tetragonal Ge₄LaNi₉ (space group #140) / DFT (r2SCAN) / n(La 5d) per atom summed over filled states: 2.3 / normalized first moment of the occupied La 5d projected density of states about EF: -3.07 eV / n(La 4f) per atom summed over filled states: 0.2 / normalized first moment of the occupied La 4f projected density of states about EF: -2.01 eV / n(Ni 3d) per atom summed over filled states: 8.9 / normalized first moment of the occupied Ni 3d projected density of states about EF: -2.04 eV
hexagonal Cu₃MgNi₂ (space group #191) / DFT (r2SCAN) / n(Ni 3d) per atom summed over filled states: 9.0 / normalized first moment of the occupied Ni 3d projected density of states about EF: -1.40 eV / n(Cu 3d) per atom summed over filled states: 9.8 / normalized first moment of the occupied Cu 3d projected density of states about EF: -3.02 eV
C10H6Br2Cl2CuF2N2 (space group P21/c) / r2SCAN+rVV10 / n(Cu 3d) per atom summed over filled states: 9.3 / centre of gravity of the occupied Cu 3d states with respect to the top of the valence band: -2.42 eV / n(C 2p) per atom summed over filled states: 2.5 / centre of gravity of the occupied C 2p states with respect to the top of the valence band: -5.60 eV / n(N 2p) per atom summed over filled states: 3.4 / centre of gravity of the occupied N 2p states with respect to the top of the valence band: -5.54 eV
hexagonal Ag₂EuZn₃ (space group #191) / DFT (r2SCAN) / n(Eu 5d) per atom summed over filled states: 2.2 / normalized first moment of the occupied Eu 5d projected density of states about EF: -2.52 eV / n(Eu 4f) per atom summed over filled states: 6.8 / normalized first moment of the occupied Eu 4f projected density of states about EF: -0.38 eV / n(Ag 4d) per atom summed over filled states: 9.8 / normalized first moment of the occupied Ag 4d projected density of states about EF: -5.33 eV
tetragonal CaPt₂Ti₂ (space group #139) / DFT (r2SCAN) / n(Ti 3d) per atom summed over filled states: 2.9 / normalized first moment of the occupied Ti 3d projected density of states about EF: -2.29 eV / n(Pt 5d) per atom summed over filled states: 8.9 / normalized first moment of the occupied Pt 5d projected density of states about EF: -4.42 eV
orthorhombic SnTi₄Zn₃ (space group #51) / DFT (r2SCAN) / n(Ti 3d) per atom summed over filled states: 3.1 / normalized first moment of the occupied Ti 3d projected density of states about EF: -1.64 eV / n(Zn 3d) per atom summed over filled states: 9.9 / normalized first moment of the occupied Zn 3d projected density of states about EF: -7.43 eV / n(Sn 5s) per atom summed over filled states: 1.4 / normalized first moment of the occupied Sn 5s projected density of states about EF: -8.49 eV
triclinic C₂₂H₂₄CdCl₂N₈O₂S₂ (space group #2) / r2SCAN+rVV10 / n(N 2p) per atom summed over filled states: 3.3 / centre of gravity of the occupied N 2p states with respect to the top of the valence band: -4.75 eV / n(H 1s) per atom summed over filled states: 0.7 / centre of gravity of the occupied H 1s states with respect to the top of the valence band: -5.54 eV / n(S 3p) per atom summed over filled states: 3.7 / centre of gravity of the occupied S 3p states with respect to the top of the valence band: -3.81 eV
LaMgAuAl2 (space group Imm2) / DFT (r2SCAN) / n(Al 3p) per atom summed over filled states: 2.5 / normalized first moment of the occupied Al 3p projected density of states about EF: -2.40 eV
alpha-Ni₂O₇P₂ / r2SCAN+U / n(Ni 3d) per atom summed over filled states: 8.2 / centre of gravity of the occupied Ni 3d states with respect to the top of the valence band: -2.46 eV / n(P 3p) per atom summed over filled states: 1.1 / centre of gravity of the occupied P 3p states with respect to the top of the valence band: -5.83 eV / n(O 2p) per atom summed over filled states: 5.1 / centre of gravity of the occupied O 2p states with respect to the top of the valence band: -3.43 eV
monoclinic IO₇VZn₂ (space group #7) / DFT (r2SCAN) / n(Zn 3d) per atom summed over filled states: 9.9 / centre of gravity of the occupied Zn 3d states with respect to the top of the valence band: -4.15 eV / n(V 3d) per atom summed over filled states: 2.9 / centre of gravity of the occupied V 3d states with respect to the top of the valence band: -3.19 eV / n(I 5p) per atom summed over filled states: 2.2 / centre of gravity of the occupied I 5p states with respect to the top of the valence band: -5.49 eV
C4H4ILiO5 (space group P21/c) / r2SCAN+rVV10 / n(H 1s) per atom summed over filled states: 0.4 / centre of gravity of the occupied H 1s states with respect to the top of the valence band: -6.72 eV / n(C 2p) per atom summed over filled states: 2.2 / centre of gravity of the occupied C 2p states with respect to the top of the valence band: -5.34 eV / n(O 2p) per atom summed over filled states: 4.8 / centre of gravity of the occupied O 2p states with respect to the top of the valence band: -3.76 eV
orthorhombic AuIn₃Sr₂ (space group #69) / DFT (r2SCAN) / n(Au 5d) per atom summed over filled states: 9.7 / normalized first moment of the occupied Au 5d projected density of states about EF: -4.36 eV / n(In 5s) per atom summed over filled states: 1.3 / normalized first moment of the occupied In 5s projected density of states about EF: -5.56 eV / n(In 5p) per atom summed over filled states: 2.6 / normalized first moment of the occupied In 5p projected density of states about EF: -2.04 eV
cubic Ac₂O₇Zr₂ (space group #227) / DFT (r2SCAN) / n(O 2p) per atom summed over filled states: 4.9 / centre of gravity of the occupied O 2p states with respect to the top of the valence band: -1.53 eV
Ba3Sb2S7 (space group C2/c) / r2SCAN+rVV10 / n(Ba 5p) per atom summed over filled states: 6.0 / centre of gravity of the occupied Ba 5p states with respect to the top of the valence band: -11.85 eV / n(Sb 5s) per atom summed over filled states: 1.8 / centre of gravity of the occupied Sb 5s states with respect to the top of the valence band: -8.12 eV / n(Sb 5p) per atom summed over filled states: 2.6 / n(S 3p) per atom summed over filled states: 4.9
tetragonal NbNi₄Zn₅ (space group #123) / DFT (r2SCAN) / n(Nb 4d) per atom summed over filled states: 4.8 / normalized first moment of the occupied Nb 4d projected density of states about EF: -2.04 eV / n(Ni 3d) per atom summed over filled states: 9.1 / normalized first moment of the occupied Ni 3d projected density of states about EF: -1.82 eV / n(Zn 3d) per atom summed over filled states: 10 / normalized first moment of the occupied Zn 3d projected density of states about EF: -7.39 eV
monoclinic Ba₃Ge₄Si₂ (space group #12) / DFT (r2SCAN) / n(Si 3p) per atom summed over filled states: 3.1 / normalized first moment of the occupied Si 3p projected density of states about EF: -3.25 eV
monoclinic CaS₄SiSr (space group #11) / DFT (r2SCAN) / n(Si 3p) per atom summed over filled states: 2.3 / n(S 3p) per atom summed over filled states: 5.0 / centre of gravity of the occupied S 3p states with respect to the top of the valence band: -2.05 eV
monoclinic F₇Fr₃Np (space group #8) / r2SCAN+U / n(Np 6d) per atom summed over filled states: 1.2 / centre of gravity of the occupied Np 6d states with respect to the top of the valence band: -4.04 eV / n(Np 5f) per atom summed over filled states: 3.6 / centre of gravity of the occupied Np 5f states with respect to the top of the valence band: -0.70 eV / n(F 2p) per atom summed over filled states: 5.6 / centre of gravity of the occupied F 2p states with respect to the top of the valence band: -3.17 eV
tetragonal Ag₃MgSb₄Sr₂ (space group #115) / r2SCAN+rVV10 / n(Ag 4d) per atom summed over filled states: 9.8 / normalized first moment of the occupied Ag 4d projected density of states about EF: -5.47 eV / n(Sb 5s) per atom summed over filled states: 1.8 / normalized first moment of the occupied Sb 5s projected density of states about EF: -9.74 eV / n(Sb 5p) per atom summed over filled states: 4.3 / normalized first moment of the occupied Sb 5p projected density of states about EF: -3.14 eV
rhombohedral As₃La₈NSe₄ (space group #166) / r2SCAN+rVV10 / n(As 4p) per atom summed over filled states: 3.7 / normalized first moment of the occupied As 4p projected density of states about EF: -2.57 eV / n(N 2p) per atom summed over filled states: 4.0 / normalized first moment of the occupied N 2p projected density of states about EF: -2.64 eV / n(Se 4p) per atom summed over filled states: 4.5 / normalized first moment of the occupied Se 4p projected density of states about EF: -4.05 eV
tetragonal AsSe₃Sn₄ (space group #139) / r2SCAN+rVV10 / n(Sn 5s) per atom summed over filled states: 1.8 / normalized first moment of the occupied Sn 5s projected density of states about EF: -6.23 eV / n(Sn 5p) per atom summed over filled states: 1.9 / n(As 4s) per atom summed over filled states: 1.7 / normalized first moment of the occupied As 4s projected density of states about EF: -10.78 eV / n(As 4p) per atom summed over filled states: 3.6
CaUMo4O16 (space group P2/c) / DFT (r2SCAN) / n(O 2p) per atom summed over filled states: 4.7 / centre of gravity of the occupied O 2p states with respect to the top of the valence band: -2.32 eV
orthorhombic Br₄Cs₃Li (space group #62) / r2SCAN+rVV10 / n(Cs 5p) per atom summed over filled states: 6.0 / centre of gravity of the occupied Cs 5p states with respect to the top of the valence band: -6.65 eV / n(Br 4p) per atom summed over filled states: 5.8 / centre of gravity of the occupied Br 4p states with respect to the top of the valence band: -0.70 eV
AuTeO4 (space group P21/c) / DFT (r2SCAN) / n(Au 5d) per atom summed over filled states: 9.2 / normalized first moment of the occupied Au 5d projected density of states about EF: -3.22 eV / n(Te 5s) per atom summed over filled states: 0.8 / normalized first moment of the occupied Te 5s projected density of states about EF: -11.47 eV / n(Te 5p) per atom summed over filled states: 1.3 / normalized first moment of the occupied Te 5p projected density of states about EF: -7.43 eV
C13H18BrNO2 (space group P21) / r2SCAN+rVV10 / n(N 2p) per atom summed over filled states: 3.6 / centre of gravity of the occupied N 2p states with respect to the top of the valence band: -7.45 eV / n(Br 4p) per atom summed over filled states: 5.7 / centre of gravity of the occupied Br 4p states with respect to the top of the valence band: -0.58 eV
orthorhombic Ba₂F₈La (space group #71) / DFT (r2SCAN) / n(F 2p) per atom summed over filled states: 5.6 / normalized first moment of the occupied F 2p projected density of states about EF: -1.40 eV
rhombohedral Bi₂S₃ (space group #167) / r2SCAN+rVV10 / n(Bi 6s) per atom summed over filled states: 2.0 / centre of gravity of the occupied Bi 6s states with respect to the top of the valence band: -10.35 eV / n(Bi 6p) per atom summed over filled states: 2.1 / n(S 3p) per atom summed over filled states: 4.7 / centre of gravity of the occupied S 3p states with respect to the top of the valence band: -2.57 eV
orthorhombic HfMnP (space group #62) / DFT (r2SCAN) / n(Hf 5d) per atom summed over filled states: 3.3 / normalized first moment of the occupied Hf 5d projected density of states about EF: -3.25 eV / n(Mn 3d) per atom summed over filled states: 5.9 / normalized first moment of the occupied Mn 3d projected density of states about EF: -2.30 eV / n(P 3p) per atom summed over filled states: 3.7 / normalized first moment of the occupied P 3p projected density of states about EF: -5.19 eV
cubic GaLi₂Pt (space group #216) / DFT (r2SCAN) / n(Pt 5d) per atom summed over filled states: 9.2 / normalized first moment of the occupied Pt 5d projected density of states about EF: -3.42 eV / n(Ga 4s) per atom summed over filled states: 1.3 / normalized first moment of the occupied Ga 4s projected density of states about EF: -6.83 eV / n(Ga 4p) per atom summed over filled states: 2.6 / normalized first moment of the occupied Ga 4p projected density of states about EF: -3.04 eV
monoclinic Hf₃ScZr₆ (space group #12) / DFT (r2SCAN) / n(Sc 3d) per atom summed over filled states: 1.7 / normalized first moment of the occupied Sc 3d projected density of states about EF: -1.15 eV / n(Hf 5d) per atom summed over filled states: 3.1 / normalized first moment of the occupied Hf 5d projected density of states about EF: -1.44 eV / n(Zr 4d) per atom summed over filled states: 3.1 / normalized first moment of the occupied Zr 4d projected density of states about EF: -1.42 eV
monoclinic Cs₃GaSe₃ (space group #12) / r2SCAN+rVV10 / n(Cs 5p) per atom summed over filled states: 6.0 / centre of gravity of the occupied Cs 5p states with respect to the top of the valence band: -8.09 eV / n(Ga 4s) per atom summed over filled states: 1.0 / centre of gravity of the occupied Ga 4s states with respect to the top of the valence band: -6.34 eV / n(Ga 4p) per atom summed over filled states: 1.8 / n(Se 4p) per atom summed over filled states: 5.0
tetragonal Ni₃Pt₄Ti (space group #139) / DFT (r2SCAN) / n(Ti 3d) per atom summed over filled states: 2.8 / normalized first moment of the occupied Ti 3d projected density of states about EF: -3.07 eV / n(Ni 3d) per atom summed over filled states: 8.8 / normalized first moment of the occupied Ni 3d projected density of states about EF: -1.97 eV / n(Pt 5d) per atom summed over filled states: 9.0 / normalized first moment of the occupied Pt 5d projected density of states about EF: -3.93 eV